Formula, System, Theory, Remark, Isotropic part of the ¹H hyperfine tensor [MHz], Principal hyperfine parameter Aii of ¹H (smallest in magnitude) [MHz], Principal ¹H hyperfine coupling constant of intermediate magnitude [MHz], ¹H hyperfine coupling tensor principal component (largest in magnitude) [MHz]
amorphous InGaZnO4 of low density (5.24 g/cm³), "H atom (neighbours Zn at 1.64 Å (which has 2 O), Zn at 1.71 Å (3 O); nearest O at 2.79 and 3.03 Å) at an O vacancy holding one H (charge 0; as H on metal; the missing O was bonded to 2 Ga and 1 Zn; nearest metals Zn at 1.6 Å, Ga at 1.9 Å, Ga at 2.7 Å, Zn at 2.8 Å and Zn at 3.6 Å)", HSE06 on r2SCAN geometries, not checked against measurements; a learned potential made the glass; this form is never the stable one in HSE06, 69.6, 65.8, 66.8, 76.4